Computed values

Formula, Symmetry, Case, Theory, Conduction band minimum below the vacuum level [eV], measured
HfO2, Pca21, "(100) surface, 5.2 Å film", optB86b-vdW, 3.50, HfO2 (phase not stated): electron affinity = 2.7 eV